Simulation summary

Task: estimate the DFT-r2SCAN result for the silver nickel oxide Ag3Ni2O6 in P63/mcm, no. 193.
Answer: elastic shear modulus 35 GPa and modulus of elasticity 97 GPa

Q: What does DFT-r2SCAN give for Ag2MgSiS4 in I-42m?
A: The volume per atom is 21.7 A^3/atom.

Task: estimate the DFT-r2SCAN result for TiSi2N4 in P63/mmc, no. 194.
Answer: E_form -1.25 eV per atom

Q: What does DFT-HSE06 give for ZnAl2Te4 in I-4?
A: The calculated minimum direct band gap is 2.57 eV and the calculated E_gap with SO coupling is 2.15 eV.

Task: estimate the r2SCAN+rVV10 result for the (111) surface plane of sodium niobium telluride NaNbTe2 in P21/m, no. 11.
Answer: E_surf 0.49 J/m^2

Q: What does DFT-r2SCAN give for intermetallic Lu2CoRuGa2(011) surface in Pmc21, no. 26 (remark: on the second side of (011), with the saddle 0.46 eV below the gas)?
A: The energy barrier for dissociating gaseous N2 on the surface (r²SCAN) is 0.00 eV.

Task: estimate the DFT-r2SCAN result for silica(100) surface in I-42d, no. 122 (remark: perhaps lowered by a distortion).
Answer: E_surf 1.68 J/m^2
In the lab, SiO2 (amorphous) shows a mean surface energy of 0.26 J/m² (296 K, total surface energy, anhydrous, heat of solution).

Q: What does DFT-r2SCAN give for the tantalum niobium carbide TaNb5C6 in C2/m, no. 12?
A: The compression modulus is 316 GPa.

Task: estimate the DFT-r2SCAN result for KMn2Fe8GaAs4 in P2/m, no. 10.
Answer: E_form -0.14 eV per atom

Q: What does DFT-r2SCAN give for the (10-11) surface plane of mercury zirconium nitride HgZr4N3 in P63/mmc, no. 194?
A: The E_surf is 1.86 J/m^2.

Task: estimate the DFT-r2SCAN result for the (20-21) surface of Li24CuZn7P4 in P3m1.
Answer: E_surf 0.69 J/m^2

Q: What does DFT-HSE06 give for CdSnGeO5 in C2/c, no. 15?
A: The volume per atom is 12.9 A^3/atom.